DFT results

CuMoTi2 (P4/mmm, #123)
functional: DFT (r2SCAN)
imaginary part of the dielectric constant due to interband transitions at 0.5 eV: 79
imaginary part of the dielectric constant due to interband transitions at 0.75 eV: 51
imaginary part of the dielectric constant due to interband transitions at 1 eV: 27
imaginary part of the dielectric constant due to interband transitions at 1.25 eV: 22
imaginary part of the dielectric constant due to interband transitions at 1.5 eV: 21
imaginary part of the dielectric constant due to interband transitions at 2 eV: 27

ordered ScRh2In0.5Ga0.5 (P4/mmm, #123)
functional: DFT (r2SCAN)
imaginary part of the dielectric constant due to interband transitions at 0.5 eV: 45
imaginary part of the dielectric constant due to interband transitions at 0.75 eV: 46
imaginary part of the dielectric constant due to interband transitions at 1 eV: 40
imaginary part of the dielectric constant due to interband transitions at 1.25 eV: 33
imaginary part of the dielectric constant due to interband transitions at 1.5 eV: 28
imaginary part of the dielectric constant due to interband transitions at 2 eV: 16

RhCaSr3 (Ima2, #46)
functional: DFT (r2SCAN)
imaginary part of the dielectric constant due to interband transitions at 3 eV: 4.9
imaginary part of the dielectric constant due to interband transitions at 5 eV: 1.7

AuPdHf (I4mm, #107)
functional: DFT (r2SCAN)
imaginary part of the dielectric constant due to interband transitions at 0.5 eV: 0.62
imaginary part of the dielectric constant due to interband transitions at 0.75 eV: 4.0
imaginary part of the dielectric constant due to interband transitions at 1 eV: 7.3
imaginary part of the dielectric constant due to interband transitions at 1.25 eV: 16
imaginary part of the dielectric constant due to interband transitions at 1.5 eV: 11
imaginary part of the dielectric constant due to interband transitions at 2 eV: 7.1

In2Po3 (Imm2, #44)
functional: r2SCAN+rVV10
imaginary part of the dielectric constant due to interband transitions at 0.5 eV: 2.3
imaginary part of the dielectric constant due to interband transitions at 0.75 eV: 3.1
imaginary part of the dielectric constant due to interband transitions at 1 eV: 4.5
imaginary part of the dielectric constant due to interband transitions at 1.25 eV: 6.1
imaginary part of the dielectric constant due to interband transitions at 1.5 eV: 7.2
imaginary part of the dielectric constant due to interband transitions at 2 eV: 11

Zn2Cu2Sr (I4/mmm, #139)
functional: DFT (r2SCAN)
imaginary part of the dielectric constant due to interband transitions at 0.5 eV: 48
imaginary part of the dielectric constant due to interband transitions at 0.75 eV: 44
imaginary part of the dielectric constant due to interband transitions at 1 eV: 39
imaginary part of the dielectric constant due to interband transitions at 1.25 eV: 29
imaginary part of the dielectric constant due to interband transitions at 1.5 eV: 22
imaginary part of the dielectric constant due to interband transitions at 2 eV: 11

Hg2GePo4 (I-4, #82)
functional: r2SCAN+rVV10
imaginary part of the dielectric constant due to interband transitions at 3 eV: 11
imaginary part of the dielectric constant due to interband transitions at 5 eV: 7.6

MgRuP (P-62m)
functional: DFT (r2SCAN)
imaginary part of the dielectric constant due to interband transitions at 0.5 eV: 47
imaginary part of the dielectric constant due to interband transitions at 0.75 eV: 18
imaginary part of the dielectric constant due to interband transitions at 1 eV: 18
imaginary part of the dielectric constant due to interband transitions at 1.25 eV: 18
imaginary part of the dielectric constant due to interband transitions at 1.5 eV: 18
imaginary part of the dielectric constant due to interband transitions at 2 eV: 15